Within r²SCAN+rVV10, Zn2GaSe3Br (P1) is found to have a net moment of 0.00 μB/atom.
the TiN gate on 1.8 nm of HfO2 over 0.78 nm of interfacial SiO2 (1 Y in the atomic plane of the cap) was studied in PBEsol interface lineup with HSE06 oxide band edges, where its effective work function equals 3.84 eV.